DFT results

Within r²SCAN+rVV10 shifted to the HSE06 gap, AgRhBr4 (C2/m, #12) is found to have a direct absorption at 589 nm of 9.4 per μm.
Within DFT (r2SCAN), NbAuBi (I4/mmm, #139) is found to have a quadrupole coupling size (Au) of 47.8 MHz and a highest NQR line (Au) of 23.9 MHz.
Within r²SCAN+rVV10, 197Au Mössbauer spectroscopy of CsRb2AuO (P4/mmm, #123) is found to have a quadrupole splitting (Au) of -0.06 mm/s, a field gradient Vzz (Au) of -0.60 ×10²¹ V/m² and a field gradient's asymmetry (Au) of 0.00.
Within r²SCAN with HSE06 band edges, an O self-interstitial in Sr2Zr3O8 (C2/m, #12) (in the growth environment that most promotes this defect) (remark: further charges may be stable) is found to have a formation energy with Fermi level at valence band top (charge +3) of -0.57 eV, a formation energy with Fermi level at valence band top (charge +2) of -0.12 eV and a formation energy with Fermi level at valence band top (charge +1) of 0.70 eV.
Within DFT (r2SCAN), Ti2FePd (P4/mmm, #123) is found to have a mean spins by Hirshfeld partitioning (Fe) of 1.74 μB.
Rh3Pd2Pt4 (C2/m, #12) was studied in DFT (r2SCAN), where its field gradient's asymmetry (Pd) equals 0.21.
LuSi deposited on Si(111), with O segregated at the interface was studied in DFT (r2SCAN), where its interface energy equals -0.52 J/m².
Ba2SrZn2 (Cmmm, #65) was studied in DFT (r2SCAN), where its states at the Fermi level per eV per atom of its element (Ba 5d) equals 0.94, its states at the Fermi level per eV per atom of its element (Sr 4d) equals 0.60 and its states at the Fermi level per eV per atom of its element (Zn 3d) equals 0.006.
Within DFT (r2SCAN), MgCdGe2P4 (I-4, #82) is found to have a hole polaron mass of 0.45 m_e.
Within r²SCAN+SOC, FeCo3 (Pnma, #62) is found to have a magnetic anisotropy constant of 0.28 MJ/m³, a magnetic anisotropy energy of 0.019 meV per magnetic atom, a magnetic anisotropy field of 0.33 T, a magnetic hardness parameter of 0.28 and a bound on the energy product of 472 kJ/m³.
Within r²SCAN+SOC, La2Co3RuAs4 (P-4m2, #115) is found to have an orbital moments (spins along b, La) of -0.004 μB.
Within DFT (r2SCAN), Zr4CoAu (P4/mmm) is found to have a field gradient Vzz (Au) of -18.3 ×10²¹ V/m² and a field gradient's asymmetry (Au) of 0.00.
Within DFT (r2SCAN), LiPdPt6 (Fm-3m, #225) is found to have a field gradient Vzz (Pt) of 7.71 ×10²¹ V/m² and a field gradient's asymmetry (Pt) of 0.11.
A Sn antisite on the Ge site in SnGe7Te8 (R3m, #160) (9b lattice site, (x, y, z) = (0.17, 0.83, 0.33), growth limit where this defect forms most easily) was studied in r²SCAN+rVV10 with HSE06 band edges, where its formation energy with Fermi level in mid gap equals 0.03 eV.
Within r²SCAN+rVV10, Fd-3m ZnRh2O4(111) covered by P3121 IrGe4(0001) is found to have an interface dipole of 0.46 eV.
Within r²SCAN+SOC, FrGdSe2 (R-3m, #166) is found to have an orbital moments (spins along [0.18 0.35 1], Gd) of 0.020 μB and an orbital moments (spins along a, Gd) of 0.018 μB.
Mn(SeO4)2 (C2/m, #12) was studied in r²SCAN+rVV10, where its rms displacement along one axis at 298 K (Mn) equals 0.115 Å, its rms displacement along one axis at 298 K (Se) equals 0.115 Å and its rms displacement along one axis at 298 K (O) equals 0.142 Å.
Within DD-RSH-CAM, C replacing Sn in Nb2NiRuSn2 (I-42d, #122) is found to have a transition level above valence band (+4/+3) of 0.04 eV and a transition level below conduction band (+4/+3) of 0.25 eV.
Within DFT (r2SCAN), La6MgCu (I4/mmm) is found to have a field gradient's asymmetry (Mg) of 0.00 and a field gradient's asymmetry (Cu) of 0.00.
GeSiS4 (I-4) was studied in DFT (r2SCAN), where its rms displacement along one axis at 298 K (Ge) equals 0.095 Å, its rms displacement along one axis at 298 K (Si) equals 0.094 Å and its rms displacement along one axis at 298 K (S) equals 0.111 Å.
Within DFT (r2SCAN), Ba6Ag2AuO (P21/c, #14) is found to have a field gradient Vzz (Au) of -5.30 ×10²¹ V/m², a field gradient's asymmetry (Au) of 0.18, a quadrupole coupling size (Au) of 70.1 MHz and a highest NQR line (Au) of 35.2 MHz.
Within r²SCAN+rVV10 with HSE06 band edges, interstitial Sn in ZrSnF6 (P2/c) (in the growth that favours it most) is found to have a formation energy with Fermi level at valence band top (charge +1) of 0.12 eV.
Al2AsP (P-4m2) was studied in DFT (r2SCAN), where its rms displacement along one axis at 0 K (Al) equals 0.051 Å, its rms displacement along one axis at 0 K (As) equals 0.040 Å and its rms displacement along one axis at 0 K (P) equals 0.048 Å.
Within DFT (r2SCAN), the 197Au Mössbauer spectrum of AgNiAuO4 (Imma) is found to have a quadrupole splitting (Au) of -1.14 mm/s, a field gradient Vzz (Au) of -9.52 ×10²¹ V/m² and a field gradient's asymmetry (Au) of 0.91.